Computed values

HSE06 predicts that Ra2MgUO6 (space group Fm-3m) has a calculated least direct gap of 3.97 eV and a density of 8.82 g/cm³.

r2SCAN gives BaCu2Cd(CN)6 (space group C2/m) an energy of formation of 0.1 eV per atom.

r²SCAN+rVV10 gives Rb2Pd3S4 (space group Fmmm) a density of 4.74 g/cm³, an energy above competing phases of -48 meV/atom and a cohesive energy of 3.89 eV/atom.

r2SCAN predicts that Pa2Rh6B (space group Fm-3m) has an energy of formation of -1.0 eV per atom.

r²SCAN+rVV10 predicts that BiXeBr3 (space group I4132) has an energy of formation of -0.7 eV per atom.

PBE gives LiRh (space group Pm-3m) an energy of formation of 0.0 eV per atom.

r2SCAN gives Ti3In (space group I4/mmm) a density of 5.88 g/cm³ and a states at Fermi level of 0.68 per eV per atom.

PBE gives Li2SrCa2 (space group P42/mnm) a density of 1.68 g/cm³, an energy above competing phases of 13 meV/atom, a cohesive energy of 1.73 eV/atom and a states at Fermi level of 0.79 per eV per atom.